DFT results

Formula, Symmetry, Functional, Result
ScNiCu, Cmcm, r²SCAN, unscreened Drude plasma energy 4.31 eV; minimum Drude plasma frequency over polarization directions 3.79 eV; lowest plasmon energy 13.34 eV; −ε1/ε2 at 633 nm 0.17; solar absorptance of an opaque sample 38 %; VLT (10 nm film) 25 %
CaPd4Si12, Im-3, r²SCAN, unscreened Drude plasma energy 4.02 eV; lowest plasmon energy 17.33 eV; −ε1/ε2 at 633 nm 0.00; solar absorptance of an opaque sample 35 %; VLT (10 nm film) 22 %; mean imaginary dielectric constant ε₂ due to interband transitions at wavelengths of 800 to 2500 nm 54
Y3Au4Si4, Immm, r²SCAN, unscreened Drude plasma energy 2.85 eV; minimum Drude plasma frequency over polarization directions 2.06 eV; lowest plasmon energy 14.94 eV; solar absorptance of an opaque sample 49 %; VLT (10 nm film) 21 %; hyperbolic window width 0.00 eV
C15 YFe2, Fd-3m, r²SCAN, unscreened Drude plasma energy 3.36 eV; lowest plasmon energy 8.48 eV; −ε1/ε2 at 633 nm 0.17; solar absorptance of an opaque sample 42 %; VLT (10 nm film) 22 %; mean imaginary dielectric constant ε₂ due to interband transitions at wavelengths of 800 to 2500 nm 34